{"formula": "1T-TiSe2", "xc": "r2SCAN", "⟨ε2^inter⟩ (λ = 800–2500 nm)": 16.1, "average C_abs/V of a small sphere in water (λ = 700–1350 nm) [μm² per μm³]": 4.2, "average C_abs/V of a small sphere in water (λ = 400–700 nm) [μm² per μm³]": 15.7}
{"formula": "Pr2Tb3Ga4", "sg": "P2_1/c", "xc": "r²SCAN+rVV10", "⟨ε2^inter⟩ (λ = 800–2500 nm)": 39.9, "average C_abs/V of a small sphere in water (λ = 700–1350 nm) [μm² per μm³]": 5.4, "average C_abs/V of a small sphere in water (λ = 400–700 nm) [μm² per μm³]": 22.7}
{"formula": "Ti3SiN2", "sg": "P6_3/mmc", "xc": "r2SCAN", "⟨ε2^inter⟩ (λ = 800–2500 nm)": 57.8, "average C_abs/V of a small sphere in water (λ = 700–1350 nm) [μm² per μm³]": 2.71, "average C_abs/V of a small sphere in water (λ = 400–700 nm) [μm² per μm³]": 19.3}
{"formula": "Bi6TaO12", "sg": "R-3", "xc": "r2SCAN", "⟨ε2^inter⟩ (λ = 800–2500 nm)": 1.9, "average C_abs/V of a small sphere in water (λ = 700–1350 nm) [μm² per μm³]": 4.1, "average C_abs/V of a small sphere in water (λ = 400–700 nm) [μm² per μm³]": 1.6}
{"formula": "Lu2CoAl3", "sg": "P6_3/mmc", "xc": "r2SCAN", "⟨ε2^inter⟩ (λ = 800–2500 nm)": 39.4, "average C_abs/V of a small sphere in water (λ = 700–1350 nm) [μm² per μm³]": 5.0, "average C_abs/V of a small sphere in water (λ = 400–700 nm) [μm² per μm³]": 14.0}
{"formula": "Ti4NiBi2", "sg": "I4/mcm", "xc": "r²SCAN+rVV10", "⟨ε2^inter⟩ (λ = 800–2500 nm)": 38.5, "average C_abs/V of a small sphere in water (λ = 700–1350 nm) [μm² per μm³]": 4.2, "average C_abs/V of a small sphere in water (λ = 400–700 nm) [μm² per μm³]": 12.6}
{"formula": "Ba3Ge2N2", "sg": "P2_1/m", "xc": "r2SCAN", "⟨ε2^inter⟩ (λ = 800–2500 nm)": 1.1, "average C_abs/V of a small sphere in water (λ = 700–1350 nm) [μm² per μm³]": 4.0, "average C_abs/V of a small sphere in water (λ = 400–700 nm) [μm² per μm³]": 11.8}
{"formula": "RuNbO4", "sg": "Cmmm", "xc": "r2SCAN", "⟨ε2^inter⟩ (λ = 800–2500 nm)": 5.4, "average C_abs/V of a small sphere in water (λ = 700–1350 nm) [μm² per μm³]": 12.1, "average C_abs/V of a small sphere in water (λ = 400–700 nm) [μm² per μm³]": 13.3}